Calculated properties

- (110)-oriented ZnF2 surface, reaction Zn* + NH3(g) → Zn(NH3)* at a top Zn atom (originally bonded to 5 F), 1.65 nm² surface cell: RPBE//r2SCAN+rVV10 (remark: not checked against measurements) reaction energy of the ligand's uptake -0.96 eV
- (10-14) CoCl2 with one additional CoCl2 unit, reaction Co* + CO(g) → Co(CO)* at the added Co atom (originally bonded to 4 Cl), 1.49 nm² surface cell: HSE06-D3(BJ)//r2SCAN+rVV10 (remark: not checked against measurements) reaction energy of the ligand's uptake -0.86 eV
- (100) ScF3 at the fivefold site, reaction Sc* + F* + SiCl4(g) → ScCl* + SiFCl3(g) at a top Sc atom (originally bonded to 5 F), 1.62 nm² surface cell: ωB97M-V//r2SCAN+rVV10 (remark: not checked against measurements) reaction energy of the ligand's uptake -0.54 eV
- α-AlF3(01-12) with one extra AlF3 formula unit, reaction Al* + NH3(g) → Al(NH3)* at the added Al atom (originally bonded to 5 F), 1.92 nm² surface cell: rev-vdW-DF2//r2SCAN+rVV10 (remark: not checked against measurements; a state may be metastable) reaction energy of the ligand's uptake -1.10 eV
- (01-12)-oriented InF3 surface, reaction InBr* + F* + HBr(g) → InBr2* + HF(g) at a top In atom (originally bonded to 6 F), 1.17 nm² surface cell: RPBE//r2SCAN+rVV10 (remark: not checked against measurements; a state may be metastable) reaction energy of the ligand's uptake 0.14 eV
- (100)-oriented HfF4 surface, reaction Hf(NMe2)2* + F* + HNMe2(g) → Hf(NMe2)3* + HF(g) at a top Hf atom (originally bonded to 6 F), 1.52 nm² surface cell: HSE06-D3(BJ)//r2SCAN+rVV10 (remark: not checked against measurements; a state may be metastable) reaction energy of the ligand's uptake 2.09 eV
- amorphous Al2O3 with 7.2 F per nm², reaction Al* + F* + Hacac(g) → Al(acac)* + HF(g) at a top Al atom (originally bonded to 2 O and 2 F), 1.11 nm² cell: HSE06-D3(BJ)//r2SCAN+rVV10 (remark: not checked against measurements; one patch of a glass that a learned potential made; the surface is metastable, as it has a lower form) reaction energy of the ligand's uptake -0.76 eV
- HfF4 in amorphous form, reaction Hf(acac)* + F* + Sn(acac)2(g) → Hf(acac)2* + SnF(acac)(g) at a top Hf atom (originally bonded to 6 F), 1.39 nm² surface cell: HSE06-D3(BJ)//r2SCAN+rVV10 (remark: not checked against measurements; a state may be metastable; one site of one small amorphous model) reaction energy of the ligand's uptake -0.45 eV
- fluorinated monoclinic HfO2(-111), with 18.3 F per nm², reaction Hf(OCH3)3* + F* + CH3OH(g) → Hf(OCH3)4* + HF(g) at a top Hf atom (originally bonded to already come out onto the surface, 6.3 Å from its site, and has 6 F), in a rebuilt form of the surface, 1.31 nm² cell: HSE06-D3(BJ)//r2SCAN+rVV10 (remark: not checked against measurements; includes a rearrangement of the surface; the surface has many rebuilt forms, and lower ones may exist; the surface is metastable, as it has a lower form) reaction energy of the ligand's uptake 0.19 eV
- β-ZrF4(-111) surface, reaction Zr* + F* + Ga(NMe2)3(g) → Zr(NMe2)* + GaF(NMe2)2(g) at a top Zr atom (originally bonded to 6 F), 1.80 nm² surface cell: RPBE//r2SCAN+rVV10 (remark: not checked against measurements) reaction energy of the ligand's uptake 0.16 eV
- chlorinated monoclinic HfO2(-111), with 9.2 Cl per nm², reaction Hf(CH3CN)* + CH3CN(g) → Hf(CH3CN)2* at a top Hf atom (originally bonded to 4 O and 3 Cl), 1.31 nm² cell: HSE06-D3(BJ)//r2SCAN+rVV10 (remark: not checked against measurements; a state may be metastable; includes the strain of a crowded layer; may include a rearrangement of the surface) reaction energy of the ligand's uptake -0.53 eV
- (001)-oriented SnF4 surface, reaction Sn* + F* + HCl(g) → SnCl* + HF(g) at a top Sn atom (originally bonded to 6 F), 1.65 nm² surface cell: rev-vdW-DF2//r2SCAN+rVV10 (remark: not checked against measurements) reaction energy of the ligand's uptake -0.33 eV